DFT results

We ran r²SCAN on BCuTi (Cmcm, #63) and found that its unscreened plasma energy of free electrons is 3.80 eV, its least unscreened plasma energy over polarisations is 1.95 eV, its lowest plasmon is 18.51 eV, its sunlight absorbed by an opaque piece is 48 %, its daylight through a 10 nm film is 21 % and its width of hyperbolic range is 0.14 eV.
When Zr3RuCu2 (P-3m1) is calculated with r²SCAN, the colour CIELAB (L*) is 78, the colour CIELAB (a*) is 2, the colour CIELAB (b*) is 5 and the colour CIELAB (C*) is 5.